Calculated properties

Q: What does r²SCAN+rVV10 give for C9H19Br2N3O5Pt (space group P-1)?
A: The nearest neighbours (Pt–Br) is 2.46 Å.

Q: What does r2SCAN give for cesium superoxide (space group C2/m, No. 12)?
A: The nearest neighbours (O–O) is 1.33 Å and the nearest neighbours (Cs–O) is 3.02 Å.